DFT results

r2SCAN+D4 gives epsilon-indium sulfide(10-10) (7.6 Å thick film) an ionization potential of 6.63 eV. PBE0@PBE gives γ-TaNO(0 0 1) (6.4 Å thick film) an ionization potential of 7.19 eV. HSE06 hybrid DFT predicts that the (010) surface of BaAuBiSe3 (space group P21/m) (8.5 Å film) (remark: doubtful: the cells may differ in a second way, such as a distortion that only some of them made, so their differences needn't come from the stated change) has an ionization potential of 6.12 eV. DFT-LDA gives a free-standing 2D crystal of NiS6F2 (space group C2/m, #12) (1 ML) (remark: not the ground state) an ionization potential of 5.60 eV. mBEEF predicts that a free-standing 2D crystal of CoO8Cl2 (space group R-3, #148) (1 ML) has an ionization potential of 8.16 eV. GGA-PBEsol predicts that InGa3N4(1 0 0) (space group I-42m, #121) (11.6 Å thick film) has an ionization potential of 4.48 eV. SG4 predicts that CaZrV2O8(1 0 0) (space group I-4m2, #119) (7.0 Å thick film) has an ionization potential of 7.31 eV. DFT-LDA predicts that SrBiO2Cl(0 1 0) (space group P21/m, #11) (8.4 Å thick film) has an ionization potential of 5.87 eV.